Calculated properties

Compound; Symmetry; System; Method; Remark; Result
Sr3SbBO3; P6_3/mmc; -; Boltzmann equation in r2SCAN; -; "proportion of the phonon thermal conductivity due to interband tunnelling at 300 K in r2SCAN 4.90 %; κ_L,max/κ_L,min at 300 K (r2SCAN, BTE) 1.03; worst-direction phonon thermal conductivity k_ph at 300 K (Boltzmann transport, r2SCAN) 2.88 W/mK; mean phonon Γ/ω (r2SCAN, 300 K) 2.1 %; average lattice thermal conductivity at 300 K from the Boltzmann transport equation with r2SCAN 2.95 W/mK"
MgAl7; Fm-3m; -; r²SCAN; -; magnetic moment 0.00 Bohr magnetons per atom
Ta2Ni3Ga; P63/mmc; -; r²SCAN; -; "crystal density 12.73 g/cm^3; decomposition energy ΔE_d (compound minus competing phases) 32 meV atom⁻¹; cohesive energy of the solid 5.79 eV/atom; density of states at the Fermi level 0.97 per eV per atom"
V2PdN (vanadium palladium nitride); P6_3/mmc; -; phonons alone in r2SCAN, at 300 K; -; "electron MFP at 300 K (r²SCAN, incl. SOC correction if any) 4.8 nm; phonon-limited electrical resistivity at 300 K 21.23 μΩ-cm"
CaPbTe2 (calcium lead telluride); I4_1/amd; -; r²SCAN; -; formation enthalpy -1.20 eV/atom
Mg2NiIn8 intermetallic; P4/mmm; -; r²SCAN; -; "crystal density 6.79 g/cm^3; decomposition energy ΔE_d (compound minus competing phases) 35 meV atom⁻¹; cohesive energy of the solid 2.56 eV/atom; density of states at the Fermi level 0.41 per eV per atom"
Ag2MgGeSe4; I-4; -; AMSET without the carriers' screening of phonons (r2SCAN's bands fitted to HSE06's, with spin-orbit coupling); -; "μ_n at 600 K from AMSET 129 cm² V⁻¹ s⁻¹; AMSET-calculated power factor (PF) at 600 K, maximised over electron concentration 4.6 μW/(cm K²); AMSET-predicted Seebeck coefficient α at 600 K for 10¹⁹ cm⁻³ electron doping -172 μV K⁻¹; peak n-type ZT at 600 K with an assumed lattice thermal conductivity 0.23; AMSET electron mobility along the second-best axis at 600 K 124 cm² V⁻¹ s⁻¹; electron POP scattering rate at 600 K (undoped crystal) 70.8 per ps"
Sc2Ni2Ge3 (scandium nickel germanide); Cmcm; -; r²SCAN; -; magnetic moment 0.00 Bohr magnetons per atom
TcAl3 intermetallic; Immm; gap: HSE06, wavelength: 365, period: 100, width: 30, height: 200; r2SCAN+rVV10, with independent particles; -; "n_film(365 nm) 3.75; extinction coefficient k of the film at 365 nm 2.60"
ZrCuSiAs-type LaZnAsO; -; -; Boltzmann equation in r2SCAN; -; "relative coherence contribution to the lattice thermal conductivity at 300 K (BTE, r2SCAN) 2.49 %; κ_L,max/κ_L,min at 300 K (r2SCAN, BTE) 2.41; worst-direction phonon thermal conductivity k_ph at 300 K (Boltzmann transport, r2SCAN) 3.18 W/mK; average phonon linewidth-to-frequency ratio at 300 K from the Boltzmann transport equation with r2SCAN 1.96 %; average lattice thermal conductivity at 300 K from the Boltzmann transport equation with r2SCAN 6.17 W/mK"
TaIr5 intermetallic; Cmmm; -; r2SCAN+rVV10; -; magnetic moment 0.00 Bohr magnetons per atom
Hf4GaN2; P63/mmc; (20-21) surface; r²SCAN; -; work function 3.84 eV
Fe6Ge5 (iron germanide); C2/m; (201)-oriented surface; r²SCAN; -; surface energy per unit area 1.28 J/m^2
Hf4PdC3 (hafnium palladium carbide); P6_3/mmc; -; r²SCAN; -; formation enthalpy -0.97 eV/atom
KTbTe4 (potassium terbium telluride); P4/nbm; -; HSE; 4f levels left out; theoretical band-gap energy 0.69 eV
Sn2Se3; Pnma; temperature: 300, bands: hse06, carriers: electrons, doping: 19; r2SCAN's bands fitted to HSE06's (with spin-orbit coupling); -; electronic band gap used (HSE06 hybrid functional, spin-orbit effects included) 0.46 eV